DFT results

r2SCAN+rVV10 run on Si(100)-(2×1), with one H on each dimer atom, surface Si atom (bonded to 3 Si, and to Mg of the adsorbate; 0.1 Å above the adsorbate-free surface's top heavy atom) beside the adsorbed product of the step Si-H* + MgCp2 → Si-Mg(C5H5)* + CpH, coverage 0.85 per nm² (remark: the product may have lower forms) finished: lower end of the Si–Si bond-length range = 2.36 Å, length of the longest silicon–silicon bond = 2.42 Å, surface–adsorbate Si–Mg bond length = 2.55 Å